Computed values

With AM05, we obtain for V$_2$Ru$_2$CoPt$_3$ in Fmmm, no. 69 (remark: doubtful: it includes the strain energy of another functional's geometry) an enthalpy of mixing ΔH$_{mix}$ from the P4/mmm end members VRuPt$_2$ and VRuCo$_2$ of -4.398 meV per atom. With PBEsol, we obtain for VRuCoPt in Pmmm (remark: doubtful: the cell and its end members may not have kept one structure) an enthalpy of mixing ΔH$_{mix}$ from the P4/mmm end members VRuPt$_2$ and VRuCo$_2$ of -31.80 meV per atom.